Calculated properties

Sn_Ge or Sn_Si substitutional defect at the NiSi0.5Ge0.5(010)/Si0.5Ge0.5(001) interface (areal density 1.62 × 10¹⁴ cm⁻²) was studied in HSE (remark: an idealized interface; the same calculation in r2SCAN failed its lab check), where its energy difference ΔE (Si site in the bulk-like region of Si0.5Ge0.5 minus main interfacial site) equals 0.37 eV, its solute energy measured from the principal interface site (substitutional for Ge, third Si0.5Ge0.5 atomic plane) equals 0.31 eV, its energy difference ΔE for Ge-site substitution in the first Si0.5Ge0.5 atomic layer, measured from the main interface site equals 0.00 eV and its energy difference ΔE (Ge site in the bulk-like region of NiSi0.5Ge0.5 minus main interfacial site) equals 0.33 eV.
Within r²SCAN, (110)-oriented PtSi contact on (111)-oriented silicon, with sulfur substituted for silicon at the interface (areal density 1.3 × 10¹⁴ cm⁻²) (remark: another sort of site lies lower; an idealized interface; this method failed its lab check) is found to have a relative energy of an interstitial in bulk silicon (main interface site as zero) of 2.20 eV, a relative energy E_rel on an interior Si lattice site (main interface site taken as zero) of 2.13 eV, a relative energy ΔE (Si site, Si atomic layer 6, main interface site = 0) of 2.09 eV, a site energy when replacing a host atom in the third silicon atomic layer, with the main interface site taken as zero of 1.92 eV, an energy difference ΔE (substitutional site in the 2nd Si atomic plane minus main interfacial site) of 0.77 eV and an energy of the substitutional solute in the first atomic layer on the Si side, relative to the primary interface site of 0.90 eV.
substitutional N on Ge or Si sites at the Si0.5Ge0.5/Si(111) interface (areal density 1.95 × 10¹⁴ cm⁻²) was studied in HSE (remark: another sort of site lies lower; the alloy is an ordered stand-in), where its relative energy E_rel on an interior Si lattice site (main interface site taken as zero) equals 0.18 eV, its energy of the interstitial configuration at the interface, measured from the primary interface site equals -0.20 eV, its energy difference ΔE for Si-site substitution in the first Si0.5Ge0.5 atomic layer, measured from the main interface site equals 0.01 eV, its energy difference ΔE for Ge-site substitution in the first Si0.5Ge0.5 atomic layer, measured from the main interface site equals 0.00 eV and its energy difference ΔE (Ge site in the bulk-like region of Si0.5Ge0.5 minus main interfacial site) equals 0.30 eV.
Within HSE, Ga in place of Ge or Si at the interface of NiSi0.5Ge0.5(010) on Si0.5Ge0.5(001) (1.62×10¹⁴ per cm²) (remark: an idealized interface; the same calculation in r2SCAN failed its lab check) is found to have an energy difference ΔE (Si site in the bulk-like region of Si0.5Ge0.5 minus main interfacial site) of 1.07 eV, a solute energy measured from the principal interface site (substitutional for Ge, third Si0.5Ge0.5 atomic plane) of 0.75 eV, a solute energy measured from the principal interface site (substitutional for Ge, third NiSi0.5Ge0.5 atomic plane) of 0.00 eV and an energy difference ΔE (Ge site in the bulk-like region of NiSi0.5Ge0.5 minus main interfacial site) of 0.02 eV.
Si impurity on the Ga site at the interface between HfN(111) and GaN(0001) (areal density 2.85 × 10¹⁴ cm⁻²) was studied in HSE (remark: a lone dopant may differ; an idealized interface; the same calculation in r2SCAN failed its lab check on Si and Ge), where its energy difference ΔE (Ga site in the bulk-like region of GaN minus main interfacial site) equals 1.24 eV, its solute energy measured from the principal interface site (substitutional for Ga, third GaN atomic plane) equals 0.59 eV and its energy difference ΔE for Ga-site substitution in the first GaN atomic layer, measured from the main interface site equals 0.00 eV.
Be in place of Al, Ga or In at the interface of In0.5Al0.5P on In0.5Ga0.5P(001) (1.55×10¹⁴ per cm²) was studied in r²SCAN, where its energy difference ΔE for Al-site substitution in the first In0.5Al0.5P atomic layer, measured from the main interface site equals 0.10 eV, its energy difference ΔE (In site in the bulk-like region of In0.5Al0.5P minus main interfacial site) equals 0.29 eV and its energy difference ΔE (Al site in the bulk-like region of In0.5Al0.5P minus main interfacial site) equals 0.19 eV.
Within r²SCAN, SiO2/Si(001):Hf_Si, interface site, abrupt model (areal density 1.69 × 10¹⁴ cm⁻²) (remark: energies inside the oxide are probably several eV too high; an idealized interface; this method failed its lab check) is found to have a relative energy E_rel on an interior Si lattice site (main interface site taken as zero) of 3.91 eV, a relative energy ΔE (Si site, Si atomic layer 6, main interface site = 0) of 3.88 eV, a site energy when replacing a host atom in the third silicon atomic layer, with the main interface site taken as zero of 3.85 eV, an energy of the substitutional solute in the first atomic layer on the Si side, relative to the primary interface site of 1.03 eV, an E(X_Si, interface) − E(X, main interface site) of 0.00 eV and an energy difference ΔE (Si site in the bulk-like region of SiO2 minus main interfacial site) of 0.23 eV.
Ir_Ni at the NiSi2(001)/Si(001) interface (areal density 1.69 × 10¹⁴ cm⁻²) was studied in HSE (remark: an idealized interface; the same calculation in r2SCAN failed its lab check), where its solute energy measured from the principal interface site (substitutional for Ni, third NiSi2 atomic plane) equals 0.00 eV and its energy difference ΔE (Ni site in the bulk-like region of NiSi2 minus main interfacial site) equals -0.15 eV.
Si_Ga at the Pt(311)/GaN(10-10) interface (areal density 2.02 × 10¹⁴ cm⁻²) was studied in HSE (remark: a lone dopant may differ; an idealized interface; the same calculation in r2SCAN failed its lab check on Si and Ge), where its energy difference ΔE (Ga site in the bulk-like region of GaN minus main interfacial site) equals 2.00 eV, its solute energy measured from the principal interface site (substitutional for Ga, third GaN atomic plane) equals 0.43 eV and its ΔE (substituting for Ga in GaN atomic layer 2, relative to the main interface site) equals 0.00 eV.
SiO2/Si(001):C_Si, interface site, abrupt model (areal density 1.69 × 10¹⁴ cm⁻²) was studied in HSE (remark: energies inside the oxide are probably several eV too high; an idealized interface; this method failed its lab check), where its relative energy E_rel on an interior Si lattice site (main interface site taken as zero) equals 0.79 eV, its energy difference ΔE (substitutional site in the 2nd Si atomic plane minus main interfacial site) equals 0.00 eV and its energy difference ΔE (Si site in the bulk-like region of SiO2 minus main interfacial site) equals 5.80 eV.
Within HSE, Pt-for-Au substitution at the interface of an Au(001) film on InP(001) (areal density 1.43 × 10¹⁴ cm⁻²) (remark: an idealized interface; the same calculation in r2SCAN failed its lab check on Si and Ge) is found to have an energy of the substitutional solute in the first atomic layer on the Au side, relative to the primary interface site of 0.00 eV and a relative energy E_rel on an interior Au lattice site (main interface site taken as zero) of 0.31 eV.
Fe substituting for Al, Ga or In at the In0.5Al0.5P/In0.5Ga0.5P(001) interface (areal density 1.55 × 10¹⁴ cm⁻²) was studied in r²SCAN, where its energy difference ΔE (In site in the bulk-like region of In0.5Ga0.5P minus main interfacial site) equals 0.05 eV, its energy difference ΔE (Ga site in the bulk-like region of In0.5Ga0.5P minus main interfacial site) equals -0.01 eV, its energy with respect to the principal interfacial site when replacing Ga in the eighth atomic plane of In0.5Ga0.5P equals -0.01 eV, its ΔE vs. main interface site (In site, In0.5Ga0.5P atomic layer 4) equals 0.05 eV, its ΔE vs. main interface site (Ga site, In0.5Ga0.5P atomic layer 4) equals 0.00 eV and its ΔE (substituting for Ga in In0.5Ga0.5P atomic layer 2, relative to the main interface site) equals 0.01 eV.
Within r²SCAN, TiN(001)/In0.5Ga0.5As(001) heterojunction with C replacing As at the interface (areal density 1.44 × 10¹⁴ cm⁻²) (remark: an idealized interface; this method failed its lab check on Si and Ge) is found to have an energy difference ΔE (As site in the bulk-like region of In0.5Ga0.5As minus main interfacial site) of 0.64 eV, an energy change on moving the impurity from the main interface site to the As site in the 7th atomic layer of In0.5Ga0.5As of 0.46 eV, a solute energy measured from the principal interface site (substitutional for As, third In0.5Ga0.5As atomic plane) of 0.00 eV and an energy difference ΔE for As-site substitution in the first In0.5Ga0.5As atomic layer, measured from the main interface site of 0.73 eV.
Te in place of Ge or Si at the interface of Si0.5Ge0.5 on Ge(001) (1.55×10¹⁴ per cm²) was studied in HSE (remark: the alloy is an ordered stand-in), where its relative energy E_rel on an interior Ge lattice site (main interface site taken as zero) equals 0.19 eV, its energy difference ΔE for Ge-site substitution in the first Si0.5Ge0.5 atomic layer, measured from the main interface site equals 0.00 eV, its ΔE (substituting for Ge in Si0.5Ge0.5 atomic layer 2, relative to the main interface site) equals 0.01 eV and its energy difference ΔE (Ge site in the bulk-like region of Si0.5Ge0.5 minus main interfacial site) equals -0.07 eV.
S_Ge or S_Si substitutional defect at the Ti5Si3(0001)/Si0.5Ge0.5(111) interface (areal density 1.88 × 10¹⁴ cm⁻²) was studied in r²SCAN (remark: another sort of site lies lower; the contact is strongly strained; a lone dopant may differ; an idealized interface; this method failed its lab check), where its energy difference ΔE (Ge site in the bulk-like region of Si0.5Ge0.5 minus main interfacial site) equals 3.49 eV, its energy of an interstitial in Si0.5Ge0.5 away from the interface, relative to the main interface site equals 3.26 eV, its solute energy measured from the principal interface site (substitutional for Ge, third Si0.5Ge0.5 atomic plane) equals 2.20 eV, its energy difference ΔE for Ge-site substitution in the first Si0.5Ge0.5 atomic layer, measured from the main interface site equals 1.09 eV, its energy difference ΔE for Si-site substitution in the first Ti5Si3 atomic layer, measured from the main interface site equals 0.84 eV and its ΔE (substituting for Si in Ti5Si3 atomic layer 2, relative to the main interface site) equals 0.00 eV.
Within HSE, Zn impurity on a mixed (Ga,In) site at the interface between TiN(001) and In0.5Ga0.5As(001) (areal density 1.44 × 10¹⁴ cm⁻²) (remark: an idealized interface; the same calculation in r2SCAN failed its lab check on Si and Ge) is found to have an energy difference ΔE (Ga site in the bulk-like region of In0.5Ga0.5As minus main interfacial site) of 0.46 eV, a ΔE vs. main interface site (Ga site, In0.5Ga0.5As atomic layer 4) of 0.00 eV and a ΔE (substituting for Ga in In0.5Ga0.5As atomic layer 2, relative to the main interface site) of -0.04 eV.
(10-11)-oriented Ti5Si3 contact on (001)-oriented silicon, with aluminum substituted for silicon at the interface (areal density 1.69 × 10¹⁴ cm⁻²) was studied in r²SCAN (remark: another sort of site lies lower; a nearly equal site gives another shift; the contact is strongly strained; an idealized interface; this method failed its lab check), where its relative energy E_rel on an interior Si lattice site (main interface site taken as zero) equals 1.30 eV, its relative energy (Si site in the 7th atomic layer of Si vs. main interface site) equals 1.11 eV, its site energy when replacing a host atom in the third silicon atomic layer, with the main interface site taken as zero equals 0.00 eV, its energy difference ΔE (substitutional site in the 2nd Si atomic plane minus main interfacial site) equals 0.09 eV, its energy of the substitutional solute in the first atomic layer on the Si side, relative to the primary interface site equals 0.21 eV and its energy difference ΔE (Ti site in the bulk-like region of Ti5Si3 minus main interfacial site) equals 0.10 eV.
Within r²SCAN, aluminum contact on silicon, Al(001)/Si(001), with carbon replacing silicon at the interface (areal density 1.69 × 10¹⁴ cm⁻²) (remark: the contact is strongly strained; an idealized interface; this method failed its lab check) is found to have a relative energy E_rel on an interior Si lattice site (main interface site taken as zero) of 1.16 eV, a relative energy ΔE (Si site, Si atomic layer 6, main interface site = 0) of 1.13 eV, a site energy when replacing a host atom in the third silicon atomic layer, with the main interface site taken as zero of 1.01 eV, an energy difference ΔE (substitutional site in the 2nd Si atomic plane minus main interfacial site) of 0.87 eV, an energy of the substitutional solute in the first atomic layer on the Si side, relative to the primary interface site of 0.00 eV and a relative energy of an interstitial in bulk aluminum (main interface site as zero) of 0.96 eV.
Within r²SCAN, Te_As at the Au(001)/GaAs(001) interface (areal density 1.56 × 10¹⁴ cm⁻²) (remark: a lone dopant may differ; an idealized interface; this method failed its lab check on Si and Ge) is found to have an energy difference ΔE (As site in the bulk-like region of GaAs minus main interfacial site) of 1.05 eV, an energy with respect to the principal interfacial site when replacing As in the eighth atomic plane of GaAs of 0.81 eV, a ΔE vs. main interface site (As site, GaAs atomic layer 4) of 0.34 eV and a ΔE (substituting for As in GaAs atomic layer 2, relative to the main interface site) of 0.00 eV.